First-principles data

SrPt₅ (P6/mmm, #191) / vdW-DF-cx / calculated band gap 0.00 eV
NaCa2AsO (P4/mmm) / SOGGA / bulk modulus 63 GPa
RuNiZnGa (F-43m, #216) / PET-OMat-S (machine-learned potential) / lowest optical phonon at the zone centre (negative if imaginary) 174.7 cm⁻¹
sulfur dioxide (P4₂/mbc, #135) / CHGNet 0.3.0+D3(BJ) (machine-learned potential) / lowest optical phonon at the zone centre (negative if imaginary) -386.2 cm⁻¹
CsRb4I4Cl (Immm) / GGA-PBEsol / mean electronic relative permittivity 2.812 / long-wavelength refractive index (mean over directions) 1.677
Zr₂SnPtSe₈ (P3m1, #156) / HSE06+D3(BJ) / calculated smallest direct gap 1.176 eV
NaBrCl₂ (R-3m, #166) / GGA-PBEsol / hole mass (harmonic mean over directions) 1.549 m_e
ScBa₂TaO₆ (Amm2, #38) / PET-MAD-S 1.6+D3(BJ) (machine-learned potential) / lowest optical phonon at the zone centre (negative if imaginary) 77.82 cm⁻¹ / mean lattice thermal conductivity at 300 K 6.119 W/(m K) / mean lattice thermal conductivity at 300 K with a single isotope of each element 6.133 W/(m K)
Mg₂Pb₂SnS₅ (R3m, #160), uniaxial strain ∥ [0001]: +2.4% / GGA-PBEsol / energy relative to the unstrained cell 2.960 meV/atom / uniaxial stress, positive in tension 1.833 GPa
MgB2SeS3 (Cm), +2.25% biaxial strain in the (100) plane, other dimensions held / HSE / calculated band gap 2.83 eV
HfSnSe₄ (C2/m, #12) / rVV10 (remark: without LO-TO splitting) / top optical phonon 210 cm-1
InAl₂N₃ (P3m1, #156), uniaxial strain ∥ [0001]: +3% / GGA-PBEsol / energy relative to the unstrained cell 11.18 meV/atom / uniaxial stress, positive in tension 10.12 GPa